First-principles data

Compound; Symmetry; Theory; Incompressibility [GPa]
ScNbO₄ (scandium niobium oxide); Cmmm; r2SCAN; 202